- amorphous InGaZnO4 of low density (5.53 g/cm³), O atom (of a hydroxyl; neighbours Zn at 2.05 Å (which has 4 O), In at 2.16 Å (6 O), In at 2.57 Å (6 O); H at 0.968 Å; 0.97 Å from the defect) at interstitial H (charge +1; as a hydroxyl; nearest metals Zn at 2.4 Å, In at 2.6 Å, In at 2.7 Å, Ga at 2.9 Å and In at 3.4 Å): HSE06 on r2SCAN geometries (remark: such values missed their lab check; a learned potential made the glass; includes a lasting rearrangement of the glass) C_Q (e²qQ/h) of ¹⁷O -6.06 MHz, asymmetry parameter of the nuclear quadrupole interaction 0.20